Calculated properties

When orthorhombic GePdSiTi in Pmn21 is calculated with LDA, the electronic DOS in a window of about ±0.2 eV centered on the Fermi energy is 0.359 states/eV per atom. We ran r²SCAN on orthorhombic NiSc3 in Cmcm and found that its electronic DOS in a window of about ±0.2 eV centered on the Fermi energy is 1.253 states/eV per atom. When Fe7Pt in I4/mmm is calculated with WC, the electronic DOS in a window of about ±0.2 eV centered on the Fermi energy is 0.504 states/eV per atom, the spin polarization near E_F is -35.08 % and the highest spin magnetic moment among all atomic sites is 2.715 Bohr magnetons. When monoclinic SSe5Sn3 in Cm (at the lattice parameters of Pt3SSe5) is calculated with r²SCAN+rVV10, the electronic DOS in a window of about ±0.2 eV centered on the Fermi energy is 0.057 states/eV per atom. When orthorhombic Hf3Rh in Cmcm is calculated with r²SCAN, the electronic DOS in a window of about ±0.2 eV centered on the Fermi energy is 0.876 states/eV per atom, the Voigt–Reuss–Hill shear modulus is 36.21 GPa, the modulus of elasticity (Hill average) is 99.70 GPa, the ν_VRH is 0.377, the polycrystalline longitudinal sound velocity is 3.700 km/s and the transverse elastic wave velocity in the polycrystal is 1.646 km/s. When monoclinic LaPbRuSi in P21/m (ε_[010] = +1%, uniaxial) is calculated with optB88-vdW, the electronic DOS in a window of about ±0.2 eV centered on the Fermi energy is 0.402 states/eV per atom. We ran r²SCAN on tetragonal Ag3Ir4W in I4/mmm and found that its electronic DOS in a window of about ±0.2 eV centered on the Fermi energy is 0.915 states/eV per atom, its Voigt–Reuss–Hill shear modulus is 85.27 GPa, its modulus of elasticity (Hill average) is 226.9 GPa, its stiffness matrix element C11 is 330.3 GPa, its stiffness matrix element C12 is 174.6 GPa and its stiffness matrix element C13 is 182.5 GPa. We ran TPSS on HfTiCSi in R3m and found that its electronic DOS in a window of about ±0.2 eV centered on the Fermi energy is 0.410 states/eV per atom and its mean carrier speed at the Fermi energy is 4.743 10⁵ m/s. When W2ReSSe5 in Cm (+3% biaxial strain in the (001) plane) is calculated with r²SCAN+rVV10, the electronic DOS in a window of about ±0.2 eV centered on the Fermi energy is 0.534 states/eV per atom. We ran r²SCAN on tetragonal Cu6HfSb in P4/mmm (at the lattice parameters of HfNi6Sb) and found that its electronic DOS in a window of about ±0.2 eV centered on the Fermi energy is 0.378 states/eV per atom. When cubic MgNiPdSc in F-43m is calculated with PBEsol, the electronic DOS in a window of about ±0.2 eV centered on the Fermi energy is 0.639 states/eV per atom, the mean carrier speed at the Fermi energy is 5.462 10⁵ m/s, the Voigt–Reuss–Hill shear modulus is 35.03 GPa, the modulus of elasticity (Hill average) is 95.10 GPa, the stiffness matrix element C11 is 135.8 GPa and the stiffness matrix element C12 is 99.10 GPa. When tetragonal Al4Pd5Y in P4/mmm (uniaxial strain ∥ [100]: +1.5%, transverse dimensions constant) is calculated with vdW-DF2 (remark: doubtful), the electronic DOS in a window of about ±0.2 eV centered on the Fermi energy is 0.402 states/eV per atom.